{"compound": "Zr-Ti-Nb-Mn compound ZrTiNb2Mn8", "space_group": "P3m1, no. 156", "method": "r2SCAN", "mean nearest-neighbour (NN) distance of titanium for a coordination number of 16 [Å]": 2.847}